{"formula": "ordered Ge0.5Si0.5O2", "sg": "Cmmm, no. 65", "xc": "PBEsol", "formation energy from the elements [eV/atom]": -2.24}
{"formula": "ordered W0.5Mo0.5SSe", "sg": "Cm, no. 8", "xc": "PBE+D3(BJ)", "formation energy from the elements [eV/atom]": -0.81}
{"formula": "TiSnSe4", "sg": "P2/m, no. 10", "case": "2D sheet, 1 layer", "xc": "vdW-DF2", "remark": "doubtful: it includes the strain energy of another functional's geometry", "formation energy from the elements [eV/atom]": -0.58}
{"formula": "TaMoN2", "sg": "P-3m1, no. 164", "xc": "PET-OMAD-S (machine-learned potential)", "formation energy from the elements [eV/atom]": -0.86}
{"formula": "In3Ga3Se2Te4", "sg": "Cm, no. 8", "xc": "PBE+D3(BJ)", "formation energy from the elements [eV/atom]": -0.34}
{"formula": "CdHgS2", "sg": "R3m", "xc": "PBE", "formation energy from the elements [eV/atom]": -0.40}
{"formula": "SrCl2", "sg": "Pnnm, no. 58", "xc": "r2SCAN", "formation energy from the elements [eV/atom]": -2.81, "lab value": "SrCl2 (cubic, Fm-3m): formation enthalpy -828.9 kJ/mol, or -2.864 eV/atom (298 K)"}
{"formula": "GeGaSbTe4", "sg": "R3m, no. 160", "xc": "optB88-vdW", "remark": "doubtful: it includes the strain energy of another functional's geometry", "formation energy from the elements [eV/atom]": -0.12}
{"formula": "Co3Ni2Si10", "sg": "C2/m, no. 12", "xc": "LDA", "formation energy from the elements [eV/atom]": -0.50}
{"formula": "ZrGeSi4N8", "sg": "C2/m, no. 12", "xc": "PBE", "remark": "doubtful: it includes the strain energy of another functional's geometry", "formation energy from the elements [eV/atom]": -0.63}
{"formula": "ordered Hf0.75Zr0.25Se1.25S0.75", "case": "2D sheet", "xc": "rev-vdW-DF2", "formation energy from the elements [eV/atom]": -1.46}
{"formula": "TiSiO4", "sg": "P2", "xc": "PBE", "remark": "doubtful: it includes the strain energy of another functional's geometry", "formation energy from the elements [eV/atom]": -2.83}
{"formula": "CoPdGeSi", "sg": "P21, no. 4", "xc": "PBE", "remark": "doubtful: it includes the strain energy of another functional's geometry", "formation energy from the elements [eV/atom]": -0.27}
{"formula": "Sn4Ge3C", "sg": "P-43m, no. 215", "xc": "PBE", "formation energy from the elements [eV/atom]": 0.35}
{"formula": "Cd3S2Se", "sg": "P-3m1, no. 164", "xc": "LDA", "remark": "doubtful: it includes the strain energy of another functional's geometry", "formation energy from the elements [eV/atom]": -0.53}
{"formula": "Bi2ScSbSe2Te4", "sg": "Pm, no. 6", "xc": "SevenNet-0+D3(BJ) (machine-learned potential)", "formation energy from the elements [eV/atom]": -0.50}